First-principles data

- RuPtGa2 [P4/mmm]: PET-OMat-S (machine-learned potential) lowest optical phonon at the zone centre (negative if imaginary) 65.42 cm⁻¹
- CuGaSn intermetallic [I4mm]: SCAN (remark: doubtful: it includes the strain energy of another functional's geometry) formation energy 0.19 eV/atom
- Cr₂CoV₆O₁₈ (chromium cobalt vanadium oxide) [P-1]: PBE+U formation energy -2.27 eV/atom
- In₃GaP₄ (indium gallium phosphide) [P-43m]: PET-OMAD-S (machine-learned potential) shear modulus (Hill average) 32.15 GPa, Young's modulus (Hill average) 83.19 GPa, elastic constant C11 95.68 GPa, elastic constant C12 53.05 GPa, elastic constant C44 42.35 GPa, Poisson's ratio (Hill average) 0.294